compound; system; theory; remark; result
α-cristobalite SiO2(101) with 4.9 Q³ silanols per nm²; full inhibitor layer of (dimethylamino)trimethylsilane (bound by SiMe3(NMe2) + H* → SiC3H9* + C2H7N), 1.63 nm² cell, 2.5 molecules per nm²; r²SCAN+rVV10; -; "mean silicon-oxygen bond length to the surface 1.67 angstrom; mean Bader charge of the largest adsorbed fragment of a molecule 0.87 e; dipole moment change per cell with respect to the uninhibited surface (positive end outward = positive) 0.61 e Å"
amorphous Al2O3 with 7.2 OH per 100 Å² of surface; inhibitor layer of trimethoxy(phenyl)silane (bound by SiPh(OMe)3 + H* → SiC8H11O2* + CH4O), 1.11 nm² cell, 0.9 molecules per nm²; r²SCAN+rVV10; "one patch of a glass that a learned potential made; sensitive to the site; the slab has a lower form"; "mean silicon-oxygen bond length to the surface 1.59 angstrom; mean Bader charge of the largest adsorbed fragment of a molecule 0.84 e; dipole moment change per cell with respect to the uninhibited surface (positive end outward = positive) 0.00 e Å"
hydroxylated hexagonal La2O3(0001), with 10.0 OH per nm²; full inhibitor layer of (dimethylamino)trimethylsilane (bound by SiMe3(NMe2) + H* → SiC3H9* + C2H7N), 1.20 nm² cell, 2.5 molecules per nm²; r²SCAN+rVV10; "the slab has a lower form; this layer may not form"; "mean silicon-oxygen bond length to the surface 1.62 angstrom; mean Bader charge of the largest adsorbed fragment of a molecule 0.79 e; dipole moment change per cell with respect to the uninhibited surface (positive end outward = positive) -0.22 e Å"
amorphous HfO2 with 6.7 OH per 100 Å² of surface; inhibitor layer of (tert-butyl)(dimethylamino)dimethylsilane (bound by SiMe2(tBu)(NMe2) + H* → SiC6H15* + C2H7N), 1.19 nm² cell, 0.8 molecules per nm²; r²SCAN+rVV10; "one patch of a glass that a learned potential made; this layer may not form"; "mean silicon-oxygen bond length to the surface 1.63 angstrom; mean Bader charge of the largest adsorbed fragment of a molecule 0.83 e; dipole moment change per cell with respect to the uninhibited surface (positive end outward = positive) -0.02 e Å"
amorphous TiO2 with 4.1 OH per 100 Å² of surface; full inhibitor layer of trimethoxy(propyl)silane (bound by Si(nPr)(OMe)3 + H* → SiC5H13O2* + CH4O), 1.46 nm² cell, 2.0 molecules per nm²; r²SCAN+rVV10; "one patch of a glass that a learned potential made; sensitive to the site"; "mean silicon-oxygen bond length to the surface 1.63 angstrom; mean oxygen-titanium bond length to the surface 2.22 angstrom; mean Bader charge of the largest adsorbed fragment of a molecule 0.86 e; dipole moment change per cell with respect to the uninhibited surface (positive end outward = positive) 0.63 e Å"